Within HSE06, Ta2Ti [I4/mmm] (remark: doubtful: it includes the strain energy of another functional's geometry) is found to have an energy of formation of 0.12 eV per atom.
Within SevenNet-l3i5 (machine-learned potential), mercury selenide [P3221] (under uniaxial strain of -2.25% in the [1-100] direction) is found to have an energy relative to the unstrained cell of 0.468 meV/atom and a uniaxial stress, positive in tension of -0.228 GPa.
Rh2CuAl3 [P4/mmm] was studied in PET-OMAD-S (machine-learned potential), where its lowest optical phonon at the zone centre (negative if imaginary) equals 109.2 cm⁻¹.
LaAg3AuIn [R3m] was studied in PBEsol (remark: doubtful: the cell and its end members may not have kept one structure), where its energy of mixing from LaAg4In and LaAu4In in the F-43m structure equals -19.91 meV/atom.
RuRh3 [Pmmm] was studied in optB86b-vdW, where its calculated band gap equals 0.00 eV.
Within TM, Hf2PdAu [Fm-3m] is found to have an energy of formation of -0.46 eV per atom.
Within HSE06, Mg2SnSe4 [I-42m] is found to have a lowest optical phonon at the zone centre (negative if imaginary) of 68.16 cm⁻¹.
Within r²SCAN+rVV10, LaCuAuGe2 [I-4m2] is found to have a calculated band gap of 0.00 eV.
Within PBEsol, ZrAgCu [I4mm] is found to have an elastic constant C13 of 117.6 GPa, an elastic constant C33 of 188.5 GPa, an elastic constant C44 of 58.29 GPa, a Drude plasma energy (mean over directions) of 2.688 eV, a Drude plasma energy (in the basal plane) of 3.035 eV and a Drude plasma energy (along c) of 1.804 eV.
Within r²SCAN, YNi2Ge [R-3m] is found to have a resistivity at 300 K of 14.7 μΩ cm.
Within optB88-vdW+U+SOC, CaMnF6 [R-3] is found to have a largest spin moment on one atom of 2.850 μB and a largest orbital moment on one atom, in size of 0.024 μB.
Within M05, K3HCl2 [P-3m1] (under uniaxial strain of +0.75% in the [11-20] direction) is found to have a calculated smallest direct gap of 6.179 eV.